1. a single Cu adatom on Ir(111) under 3% of biaxial tension: r²SCAN+rVV10 (remark: the program warned about an electronic state) shortest interatomic distance to Ir at the top of the lowest hopping barrier 2.41 angstrom, height above the topmost atom of the clean surface at the saddle point of the lowest-barrier hop 1.88 angstrom, Bader charge at the saddle point for the most favorable hop 0.28 e, size of the adatom's Hirshfeld spin moment at the activated state of the easiest hop 0.00 μB